{"formula": "thortveitite-type Co2P2O7(110) surface", "case": "thickness t = 5.0 Å", "xc": "r2SCAN+rVV10", "ionization energy [eV]": 6.39}
{"formula": "ZnCsBr3(001) surface", "sg": "C2/m", "case": "thickness t = 17.4 Å", "xc": "HSEsol", "ionization energy [eV]": 7.21}
{"formula": "PtSnS2Te2(110) surface", "sg": "Imm2", "case": "thickness t = 10.8 Å", "xc": "r2SCAN meta-GGA", "ionization energy [eV]": 5.25}
{"formula": "Ga3NPSb(11-20) surface", "sg": "P3m1", "case": "thickness t = 3.7 Å", "xc": "HSE06 hybrid DFT", "ionization energy [eV]": 5.77}
{"formula": "AlBa2SiP(010) surface", "sg": "P21/m", "case": "thickness t = 4.3 Å", "xc": "GGA-PBEsol", "ionization energy [eV]": 2.21}
{"formula": "NiV2F12", "sg": "P-1", "case": "sheet, 1 layer", "xc": "LDA+U", "ionization energy [eV]": 9.24}
{"formula": "RhLiRb2Br6(10-10) surface", "sg": "P-3m1", "case": "thickness t = 18.9 Å", "xc": "HSE06 hybrid DFT", "ionization energy [eV]": 6.34}
{"formula": "CuTlSe", "sg": "P4/nmm", "case": "sheet, 1-layer", "xc": "HSE12s", "ionization energy [eV]": 3.53}
{"formula": "LaRb2CsF6(010) surface", "sg": "C2/m", "case": "thickness t = 7.0 Å", "xc": "HSE06 hybrid DFT", "ionization energy [eV]": 7.85}
{"formula": "PdLiRbF6(11-20) surface", "sg": "P312", "case": "thickness t = 5.2 Å", "xc": "HSE06 hybrid DFT", "ionization energy [eV]": 8.66}
{"formula": "alpha-CaF2(311) surface", "case": "thickness t = 9.8 Å", "xc": "r2SCAN meta-GGA", "ionization energy [eV]": 7.79, "lab value": "CaF2 (Fm-3m): ionisation energy 11.96 eV (printed as work function, counted from valence band top)"}
{"formula": "Cr2O3", "case": "(010) film, about 8 Å thick", "xc": "HSE06 hybrid DFT", "remark": "not the ground state", "ionization energy [eV]": 5.45}
{"formula": "AlYMgGe2(11-20) surface", "sg": "P3m1", "case": "thickness t = 8.5 Å", "xc": "HSE06 hybrid DFT", "ionization energy [eV]": 3.96}
{"formula": "lithium azide (LiN3)", "sg": "C2/m", "case": "(010) surface, 11.5 Å film", "xc": "GGA-PBEsol", "ionization energy [eV]": 5.86}
{"formula": "γ-InSe", "sg": "R3m", "case": "sheet, thickness of 2 layers", "xc": "PBEsol+D3", "ionization energy [eV]": 5.62}
{"formula": "NiSnO3", "sg": "R-3", "case": "(10-11) surface, 8.6 Å film", "xc": "SOGGA", "ionization energy [eV]": 5.94}
{"formula": "Ag2GeS3(010) surface", "sg": "Cc", "case": "thickness t = 12.1 Å", "xc": "GGA-PBEsol", "ionization energy [eV]": 5.68}
{"formula": "ordered Sn0.4Ge0.6Se0.2Te0.8(11-20) surface", "sg": "R3m", "case": "thickness t = 6.5 Å", "xc": "SCAN+rVV10", "remark": "doubtful: the cell's symmetry or starting geometry may have kept it from a lower structure", "ionization energy [eV]": 5.03}
{"formula": "Bi2S2Se(010) surface", "sg": "Immm", "case": "thickness t = 11.1 Å", "xc": "TM", "ionization energy [eV]": 5.20}
{"formula": "AgBGeO4(100) surface", "sg": "I-4", "case": "thickness t = 4.9 Å", "xc": "LAK", "ionization energy [eV]": 5.62}
{"formula": "CoPS(110) surface", "sg": "P21/c", "case": "thickness t = 11.3 Å", "xc": "r2SCAN meta-GGA", "ionization energy [eV]": 4.96}
{"formula": "ordered Mg0.5Zn0.5Te(010) surface", "sg": "Pna21", "case": "thickness t = 17.7 Å", "xc": "PBEsol+D3(BJ)", "ionization energy [eV]": 5.50}
{"formula": "Li6UO6", "sg": "R-3m", "case": "(10-11) surface, 15.5 Å film", "xc": "HSEsol", "ionization energy [eV]": 5.78}
{"formula": "ordered Ga0.25Al0.75As0.75Sb0.25(11-20) surface", "sg": "P3m1", "case": "thickness t = 8.2 Å", "xc": "HISS", "ionization energy [eV]": 5.82}
{"formula": "Fr2Se", "sg": "Fm-3m", "case": "(110) surface, 14.9 Å film", "xc": "GAM", "ionization energy [eV]": 2.93}
{"formula": "Ag2BaSiSe2Te2(110) surface", "sg": "Fmm2", "case": "thickness t = 10.9 Å", "xc": "HSE06 hybrid DFT", "ionization energy [eV]": 5.55}
{"formula": "RhAsS", "sg": "P213", "case": "(001) surface, 11.5 Å film", "xc": "GGA-PBEsol", "ionization energy [eV]": 5.03}
{"formula": "Ga2Se3", "sg": "C2/m", "case": "sheet, 2 layers", "xc": "TASK", "ionization energy [eV]": 5.50}
{"formula": "OsTe2", "case": "(010) film, about 13 Å thick, with Se for the outermost Te", "xc": "DFT-LDA", "ionization energy [eV]": 5.08}
{"formula": "ordered BiOCl0.5Br0.5", "case": "neutral bromine on the chlorine site in a sheet, 24-atom simulation cell, biaxially strained in-plane by -2%", "xc": "WC", "ionization energy [eV]": 7.11}
{"formula": "AlGa2P3(010) surface", "sg": "Cc", "case": "thickness t = 17.3 Å", "xc": "vdW-DF-cx", "ionization energy [eV]": 5.49}
{"formula": "ordered Mg0.5Hg0.5S(010) surface", "sg": "Pmc21", "case": "thickness t = 21.0 Å", "xc": "HSE06 hybrid DFT", "ionization energy [eV]": 6.83}